Y2ScInN4 (space group R3m) was studied in DFT (LDA), where its calculated lowest direct bandgap equals 1.427 eV. RuAl2 (space group I4/mmm) was studied in r2SCAN+rVV10, where its volume per atom equals 13.6 Å3/atom.